Crystal  System  Functional  Remark  Result
low-density a-InGaZnO4 (ρ = 5.53 g/cm³)  O atom (bonded to 1 In, 1 Ga and 2 Zn; 2.61 Å from the defect) at an O vacancy (charge +2; the missing O was bonded to 1 In and 2 Ga; nearest metals In at 2.3 Å, Ga at 2.5 Å, Zn at 2.9 Å, Ga at 3.1 Å and Ga at 3.5 Å)  HSE06 on r2SCAN geometries  such values missed their lab check; a learned potential made the glass  C_Q(¹⁷O) 1.82 MHz
amorphous In-Ga-Zn oxide (In:Ga:Zn = 10:1:1)  O atom (bonded to 4 In; 3.92 Å from the defect) at an O vacancy holding one H (charge -1; as H on metal; the missing O was bonded to 3 In; nearest metals In at 2.1 Å, In at 2.2 Å, In at 2.4 Å, Ga at 2.9 Å and In at 3.5 Å)  LAK on r2SCAN geometries  such values missed their lab check; a learned potential made the glass; it may ionize in a larger cell; metals trap two of the electrons, and in HSE06 such forms are almost never as stable as charge +1; includes a lasting rearrangement of the glass  C_Q(¹⁷O) 1.72 MHz
amorphous In-Ga-Zn oxide (In:Ga:Zn = 4:1:1)  O atom (bonded to 3 In and 1 Zn; 3.93 Å from the defect) at interstitial H (charge +1; as a hydroxyl; nearest metals In at 2.4 Å, In at 2.6 Å, In at 2.7 Å, Zn at 2.7 Å and In at 3.1 Å)  r2SCAN  such values missed their lab check; a learned potential made the glass  C_Q(¹⁷O) 2.54 MHz; quadrupolar asymmetry parameter ηQ 0.37
amorphous In-Zn oxide (In:Zn = 2:1)  O atom (bonded to 2 In and 2 Zn at 1.92 to 2.39 Å), defect-free, quenched sample 1  r2SCAN  such values missed their lab check; a learned potential made the glass  C_Q(¹⁷O) 1.44 MHz; quadrupolar asymmetry parameter ηQ 0.67
amorphous oxide with a metal composition of In:Ga:Zn = 1:3:2  O atom (bonded to 2 Ga and 1 Zn; 2.64 Å from the defect) at an O vacancy (charge +2; the missing O was bonded to 2 In and 1 Ga; nearest metals Ga at 2.0 Å, Ga at 2.4 Å, In at 2.4 Å, In at 3.0 Å and Ga at 3.0 Å)  LAK on r2SCAN geometries  such values missed their lab check; a learned potential made the glass; includes a lasting rearrangement of the glass  C_Q(¹⁷O) 4.06 MHz
amorphous oxide with a metal composition of In:Ga:Zn = 1:2:1  O atom (bonded to 1 Ga and 2 Zn; 3.42 Å from the defect) at an O vacancy holding two H (charge +2; as one H on metal and a hydroxyl; the missing O was bonded to 1 Ga and 3 Zn; nearest metals Zn at 1.8 Å, Zn at 1.9 Å, Zn at 2.1 Å, Ga at 2.4 Å and In at 3.4 Å)  HSE06 on r2SCAN geometries  such values missed their lab check; a learned potential made the glass; the sign means little, as η is near 1  C_Q(¹⁷O) 3.12 MHz